- Sr2Ag3AuSn4 (P-4m2, No. 115): r²SCAN plasma frequency ω_p 5.20 eV, rms electron group velocity at E_F 8.36 ×10⁵ m/s, product of resistivity and mean free path 15.7 ×10⁻¹⁶ Ω m², smallest principal plasma frequency 4.41 eV, Drude plasma energy (maximum over directions) 5.55 eV, resistivity × MFP along the best axis 13.7 ×10⁻¹⁶ Ω m²
- CaBe2Ge2-type SrPd2Sb2: r²SCAN bare intraband plasma frequency ħω_p 4.07 eV, lowest principal unscreened plasma frequency 2.57 eV, lowest-energy plasmon 13.43 eV, −ε_1/ε_2 at 633 nm 0.87, solar-weighted absorptance of an optically thick sample 39 %, light transmittance τ_v of a 10 nm layer 57 %
- TiCuAuIn (F-43m, No. 216): r²SCAN d_NN(Cu–In) 2.79 Å, d_NN(Ti–Au) 2.79 Å
- MgPd6Ga5 (Cmmm, No. 65): r²SCAN calculated electronic band gap 0.00 eV